Within r2SCAN+rVV10, ScInS3 in I41/amd, No. 141 is found to have a bulk modulus of 60 GPa.
Within DFT-r2SCAN, GdMgGaO4 in Pnma, No. 62 (temperature: 300) is found to have a share of the heat-carrying phonons' scattering that is by four-phonon collisions at 300 K by the Boltzmann equation in r2SCAN of 7.2 % and a free path beyond which half of the heat is carried at 300 K by the Boltzmann equation in r2SCAN of 15.0 nm.
Within DFT-r2SCAN, the (101) surface of FeCoSi in Pnma is found to have a surface energy of 1.84 J/m².
The (110) surface plane of MgCdSe2 in Pna21, No. 33 was studied in DFT-r2SCAN, where its surface energy equals 0.41 J/m².
Within optB86b-vdW, RaMg2Sb2 in P-3m1 is found to have a calculated band gap of 0.97 eV.
The (151) surface of Cr2B3 in Cmcm was studied in DFT-r2SCAN, where its surface energy equals 2.53 J/m².
Ca2NiWO6 in P21/c, No. 14 (temperature: 300) was studied in Boltzmann equation in the hybrid HSE06, where its mean width of the phonons, as a share of their frequency, at 300 K by the Boltzmann equation in HSE06 equals 2.27 % and its share of the lattice thermal conductivity that is tunnelling between modes at 300 K by the Boltzmann equation in HSE06 equals 10.45 %.
Within DFT-r2SCAN, zircon lutetium vanadate is found to have a lattice thermal conductivity along a at 300 K by the Boltzmann equation in r2SCAN of 6.42 W/(m K), a lattice thermal conductivity along b at 300 K by the Boltzmann equation in r2SCAN of 6.42 W/(m K), a lattice thermal conductivity along c at 300 K by the Boltzmann equation in r2SCAN of 7.70 W/(m K), a free path beyond which half of the heat is carried at 300 K by the Boltzmann equation in r2SCAN of 27.3 nm, a mean lattice thermal conductivity with one isotope of each element at 300 K by the Boltzmann equation in r2SCAN of 6.85 W/(m K) and a share of the heat-carrying phonons' scattering that is by four-phonon collisions at 300 K by the Boltzmann equation in r2SCAN of 6.5 %. In the lab, it shows a thermal conductivity of 9.77 W/(m K) (zircon type, along c).
Within DFT-r2SCAN, Mg2Pd2Ga in Immm, No. 71 is found to have an energy of formation of -0.62 eV per atom.
Within r2SCAN, from the optical spectrum, Ti8C4N3 in C2/m, No. 12 is found to have a plasma energy of the free electrons of 3.58 eV.
Within r2SCAN's bands fitted to HSE06's (with spin-orbit coupling), AlSiCN in Pmn21, No. 31 (temperature: 600, bands: hse06, carriers: holes, doping: 19) is found to have a band gap of the bands used, in HSE06 with spin-orbit coupling of 4.02 eV.
Within DFT-HSE06, Na2AlF5 in Cmcm, No. 63 is found to have a calculated least direct gap of 8.75 eV.
Ti2AgC in P63/mmc, No. 194 was studied in DFT-r2SCAN, where its bulk modulus equals 132 GPa.
The (10-13) surface plane of ZrAgZn in P63/mmc, No. 194 was studied in DFT-r2SCAN, where its work function equals 3.95 eV.
β-diarsenic tritelluride was studied in r2SCAN+D4, where its net moment equals 0.00 μB per atom.
AgZnGaSe3 in C2221, No. 20 (temperature: 600, bands: hse06, carriers: electrons, doping: 19) was studied in strained cells' stresses (r2SCAN), where its longitudinal modulus, as AMSET was given it equals 90 GPa.
The (100) surface plane of BeCdGe2As4 in I-4, No. 82 was studied in DFT-r2SCAN, where its surface energy equals 0.61 J/m².
SiNCl in Pca21 was studied in DFT-HSE06, where its calculated least direct gap equals 7.00 eV.
Within r2SCAN+rVV10, BaAg2SnS4 in I222, No. 23 is found to have a density of 5.04 g/cm³, an energy above competing phases of -31 meV/atom and a cohesive energy of 3.97 eV/atom. Experiment gives it a density of 5.003 g/cm³ (orthorhombic, single crystal, X-ray density).
Within r2SCAN+rVV10, the (10-1) surface of Sc4SiTe3 in P2/c is found to have a work function of 3.57 eV.
Within DFT-r2SCAN, the (011) surface of MnV2O5 in Cmcm is found to have a surface energy of 0.73 J/m².
KYW2O8 (potassium yttrium double tungstate) in C2/m, No. 12 was studied in r2SCAN with independent particles and HSE06's gap, at 589 nm, where its birefringence at 589 nm, if that lies below the direct gap equals 0.019 and its refractive index at 589 nm, if that lies below the direct gap equals 2.08.
Nb2CuAl3 in R-3m was studied in DFT-r2SCAN, where its volume equals 15.1 Å³ per atom.
SrCuBi in P63/mmc was studied in r2SCAN+rVV10, where its energy of formation equals -0.64 eV per atom.